Simulation summary

Within HSE06 (relaxed in HSE06) + transition-state theory with r2SCAN prefactors, hydrogen interstitial (H_i) in a-InGaZnO4 quenched at a rate of 270 K/ps (168-atom cell, configuration 5) (remark: a learned potential made the glass; the activation energy is too high, to judge by measurements) is found to have a log10 of the defect diffusion coefficient in cm²/s for charge state +1 at 100 °C of -14.9, a log10 of the defect diffusion coefficient in cm²/s for charge state +1 at 200 °C of -12.0, a log10 of the defect diffusion coefficient in cm²/s for charge state +1 at 300 °C of -10.2 and a log10 of the defect diffusion coefficient in cm²/s for charge state +1 at 400 °C of -8.9.

Within HSE06 + transition-state theory with r2SCAN prefactors, amorphous indium gallium zinc oxide (In:Ga:Zn = 1:3:2 in atomic ratio) with interstitial hydrogen (sample-averaged) (remark: a learned potential made the glass; the activation energy is too high, to judge by measurements) is found to have a log₁₀(D / cm² s⁻¹) at 100 °C for E_F = E_CBM, including trapping at q = -1 of -19.0, a log₁₀(D / cm² s⁻¹) at 200 °C for E_F = E_CBM, including trapping at q = -1 of -15.2, a log₁₀(D / cm² s⁻¹) at 300 °C for E_F = E_CBM, including trapping at q = -1 of -12.8 and a log₁₀(D / cm² s⁻¹) at 400 °C for E_F = E_CBM, including trapping at q = -1 of -11.1.